Calculated properties

Al3Mo (No. 123)
functional: r2SCAN meta-GGA
density: 4.729 g/cm³
mean distance to the nearest neighbour: 2.743 Å
lattice constant a: 2.743 Å
lattice constant c: 8.257 Å
mean distance from the Mo site to its 12 nearest neighbours: 2.783 Å